Simulation summary

4H-SiC (P63mc), F on C's site next to vanadium (V, which isn't a vacancy) on Si's site, 4H polytype, charge 0, spin 1, on the hexagonal site of Si and the quasi-cubic site of C, about Cs symmetry, nucleus: Si with 4 C at 1.87 to 1.90 Å, 3.16 Å from the atom with the most spin, mean of 2 alike; r2SCAN on HSE06 geometries (remark: the isotropic part lacks core polarization); isotropic ²⁹Si hyperfine coupling a: -10.5 MHz; axial ²⁹Si hyperfine coupling b (A∥ = a + 2b): -0.64 MHz